Calculated properties

1. N3 Nb2 Ta1 (Amm2, No. 38): MACE-MPA-0 (machine-learned potential) formation energy per atom -1.09 eV atom⁻¹
2. GaAlN2 (Pmn21), O substituting for N (next to 3 Al and 1 Ga), 1 in 16: LDA M<sub>tot</sub> per cell 0.902 Bohr magnetons, largest atomic spin magnetic moment 0.177 Bohr magnetons